Calculated properties

[r²SCAN+rVV10 shifted to the HSE06 gap] C19H15O2P (space group P-1, #2): long-wavelength index of refraction = 1.84, high-frequency dielectric constant = 3.40, optical constant n at 589 nm = 1.91, optical anisotropy Δn in the long-wavelength limit = 0.143, optical birefringence at 589 nm = 0.169, Abbe number Vd = 17
[r²SCAN shifted to the HSE06 gap] KLuMnS3 (space group Cmcm, #63): long-wavelength index of refraction = 2.17, high-frequency dielectric constant = 4.73, optical constant n at 589 nm = 2.28, optical anisotropy Δn in the long-wavelength limit = 0.192, optical birefringence at 589 nm = 0.250, Abbe number Vd = 14
[r²SCAN+rVV10 shifted to the HSE06 gap] cesium tetrathiomolybdate (space group Pnma, #62): long-wavelength index of refraction = 2.25, high-frequency dielectric constant = 5.07, optical constant n at 589 nm = 2.51, optical anisotropy Δn in the long-wavelength limit = 0.018, optical birefringence at 589 nm = 0.040, photon energy at which the direct absorption coefficient reaches 1 μm⁻¹ = 2.63 eV
[r²SCAN+U shifted to the HSE06 gap] CaF12K4Mn3 (space group Im-3m, #229): long-wavelength index of refraction = 1.45, high-frequency dielectric constant = 2.11, optical constant n at 589 nm = 1.46, Abbe number Vd = 79, photon energy at which the direct absorption coefficient reaches 1 μm⁻¹ = 6.51 eV, calculated optical absorption onset relative to Eg = 1.58 eV
[r²SCAN+U shifted to the HSE06 gap] F10Ni3Sr2 (space group C2/m, #12): long-wavelength index of refraction = 1.54, high-frequency dielectric constant = 2.38, optical constant n at 589 nm = 1.55, optical anisotropy Δn in the long-wavelength limit = 0.006, optical birefringence at 589 nm = 0.006, Abbe number Vd = 77
[r²SCAN shifted to the HSE06 gap] As3CuO8 (space group C2/m, #12): long-wavelength index of refraction = 2.27, high-frequency dielectric constant = 5.15, optical constant n at 589 nm = 1.93, optical anisotropy Δn in the long-wavelength limit = 0.397, optical birefringence at 589 nm = 1.286, photon energy at which the direct absorption coefficient reaches 1 μm⁻¹ = 1.12 eV
[r²SCAN+U shifted to the HSE06 gap] K3MoF6 (space group Fm-3m): long-wavelength index of refraction = 1.46, high-frequency dielectric constant = 2.13, optical constant n at 589 nm = 1.47, Abbe number Vd = 66, photon energy at which the direct absorption coefficient reaches 1 μm⁻¹ = 7.23 eV, calculated optical absorption onset relative to Eg = 3.73 eV
[r²SCAN shifted to the HSE06 gap] BrNZn2 (space group Pna2_1, #33): long-wavelength index of refraction = 2.13, high-frequency dielectric constant = 4.55, optical constant n at 589 nm = 2.20, optical anisotropy Δn in the long-wavelength limit = 0.049, optical birefringence at 589 nm = 0.049, Abbe number Vd = 22
[r²SCAN+rVV10 shifted to the HSE06 gap] BaIn2Te4Th (space group P2/m, #10): long-wavelength index of refraction = 3.17, high-frequency dielectric constant = 10.1, optical constant n at 589 nm = 3.79, optical anisotropy Δn in the long-wavelength limit = 0.305, optical birefringence at 589 nm = 0.171, photon energy at which the direct absorption coefficient reaches 1 μm⁻¹ = 1.31 eV
[r²SCAN+rVV10 shifted to the HSE06 gap] C36H42O2 (space group P-1): long-wavelength index of refraction = 1.85, high-frequency dielectric constant = 3.43, optical constant n at 589 nm = 1.98, optical anisotropy Δn in the long-wavelength limit = 0.397, optical birefringence at 589 nm = 0.594, photon energy at which the direct absorption coefficient reaches 1 μm⁻¹ = 2.66 eV
[r²SCAN+U shifted to the HSE06 gap] tapiolite iron(II) tantalate: long-wavelength index of refraction = 2.24, high-frequency dielectric constant = 5.02, optical constant n at 589 nm = 2.33, optical anisotropy Δn in the long-wavelength limit = 0.075, optical birefringence at 589 nm = 0.091, photon energy at which the direct absorption coefficient reaches 1 μm⁻¹ = 3.09 eV [lab value: refractive index = 2.27 (tapiolite, at 671 nm)]
[r²SCAN+rVV10 shifted to the HSE06 gap] Na6CdBr2Cl6 (space group Fm-3m): long-wavelength index of refraction = 1.64, high-frequency dielectric constant = 2.70, optical constant n at 589 nm = 1.67, Abbe number Vd = 43, photon energy at which the direct absorption coefficient reaches 1 μm⁻¹ = 5.72 eV, calculated optical absorption onset relative to Eg = 0.15 eV